Calculated properties

2H-MoS2, Re_Mo defect
functional: DFT-HSE06
remark: the donor level of Re_Mo is probably too deep
transition level above valence band (+1/0): 1.01 eV
transition level below conduction band (+1/0): 0.43 eV

monoclinic Ba3Ce2(CO3)5F2 (C2/m), (001) surface plane, terminated by 2 O, with BaC beneath and, on the other side, F-terminated, with Ba beneath
functional: r2SCAN+U
mean surface energy: 0.55 J/m²
filled surface states above valence top: 0.14 eV
empty surface states below conduction bottom: 0.21 eV
mean tensile surface stress averaged over directions: 0.6 N/m

orthorhombic Ca2VO4Cl (Pbcm), Li_Ca defect, site 4d at 0.36 0.53 0.25
functional: r2SCAN with HSE06 band edges
remark: further charges may be stable
emission width at 300 K (electron capture at charge 0): 0.70 eV

tetragonal BaMgBiF (P4/nmm), (101) surface plane, Bi-terminated, with MgF beneath
functional: r2SCAN+rVV10
filled surface states above valence top: 0.31 eV
tensile surface stress averaged over directions: 0.2 N/m

orthorhombic KCa4(BO3)3 (Ama2), N_O defect, site 8c at 0.03 0.4 0.29
functional: r2SCAN with HSE06 band edges
zero phonon line (electron capture at charge 0): 3.96 eV
relaxation energy (electron capture at charge 0): 1.19 eV
mean phonon energy (electron capture at charge 0): 86 meV
lower bound on the Huang Rhys factor (electron capture at charge 0): 13.9
classical barrier to nonradiative capture (electron capture at charge 0): 1.60 eV
emission peak if radiative (electron capture at charge 0): 2.77 eV

rhombohedral SrNiF6 (R-3m), Vac_Ni defect
functional: r2SCAN with HSE06 band edges
remark: further charges may be stable
transition level above valence band (+1/0): 1.83 eV
transition level below conduction band (+1/0): 2.11 eV
transition level above valence band (0/-1): 2.56 eV
transition level below conduction band (0/-1): 1.38 eV
transition level above valence band (-1/-2): 2.90 eV
transition level below conduction band (-1/-2): 1.03 eV

cubic AlTi7N8 (Fm-3m), neutral Vac_Ti defect, site 4b at 0.5 0.5 0.5, Ti-rich
functional: DFT-r2SCAN
unrelaxed formation energy: 3.14 eV
change of net moment: 0.0 μB

tetragonal V7Ge (I4/mmm), (101) surface plane, Ge-terminated, with V beneath and, on the other side, V-terminated, with V, V, V, V, V and V beneath
functional: DFT-r2SCAN
mean surface energy: 2.48 J/m²
mean tensile surface stress averaged over directions: 1.5 N/m

wurtz-stannite Cu2ZnSiS4, Si_Zn defect
functional: r2SCAN with HSE06 band edges
emission width at 300 K (electron capture at charge +1): 0.41 eV

MgHg3Se4 (P-43m), Ni on Mg's site, in the growth that favours it most
functional: r2SCAN+rVV10 with HSE06 band edges
formation energy with Fermi level in mid gap: 0.50 eV

ScCo0.5Pt0.5Si (Pnma), randomly mixed alloy
functional: DFT-r2SCAN
mean sizes of spin moments in atomic spheres (Co): 0.89 μB

orthorhombic Si2ON2 (Cmc21), Cr_i defect
functional: r2SCAN with HSE06 band edges
transition level above valence band (-2/-3): 6.09 eV
transition level below conduction band (-2/-3): 0.51 eV

Co7Ge4 (P-6m2), (10-10) surface, ending in CoGe2 over Co2Ge2
functional: DFT-r2SCAN
work function: 4.38 eV

MnIr0.5Rh0.5 (Pm-3m), randomly mixed alloy
functional: DFT-r2SCAN
volume: 13.9 Å³/atom

4H-SiC, Vac_C-B_Si pair
functional: DFT-HSE06
transition level above valence band (+1/0): 2.15 eV
transition level below conduction band (+1/0): 0.99 eV
transition level above valence band (0/-1): 2.66 eV
transition level below conduction band (0/-1): 0.48 eV

Zn8TeSe7 (F-43m), Te on Zn's site, site 16e at 0.62 0.62 0.62, in the growth that favours it most
functional: r2SCAN with HSE06 band edges
remark: further charges may be stable
formation energy with Fermi level in mid gap: 2.29 eV

cubic Nb3Al2C (P4132), Si as a dilute alloying solute
functional: DFT-r2SCAN
remark: it replaces Al
heat of solution at saturation: 0.92 eV
change of volume: -3.1 Å³ per solute atom

bixbyite Sc2O3, lithium diffusing interstitially, 1+ charge state
functional: DFT-r2SCAN
remark: this method missed its lab check
migration barrier (in all three dimensions): 0.52 eV

orthorhombic Ta3N5 (Cmcm), Ta_i defect
functional: r2SCAN with HSE06 band edges
remark: further charges may be stable
zero phonon line (hole capture at charge +4): 1.56 eV
relaxation energy (hole capture at charge +4): 0.37 eV
emission peak if radiative (hole capture at charge +4): 1.19 eV
emission width at 300 K (hole capture at charge +4): 0.40 eV

orthorhombic PdP2O6 (Pmna), (210) surface plane, terminated by a half layer of O, with PO beneath
functional: DFT-r2SCAN
surface energy: 0.87 J/m2

monoclinic BiIn3S6 (P21/m)
functional: r2SCAN+rVV10
calculated band gap: 1.88 eV

tetragonal CoPd7 (I4/mmm), (101) surface plane, terminated by a half layer of Co, with Pd beneath
functional: DFT-r2SCAN
outer atoms move out from slab middle (Co): -0.31 Å

orthorhombic ZrRuP (Pnma)
functional: DFT-r2SCAN
volume: 15.3 Å³/atom

CuAl0.1Sc0.9O2 (P63/mmc), randomly mixed alloy
functional: DFT-r2SCAN
formation energy: -2.55 eV/atom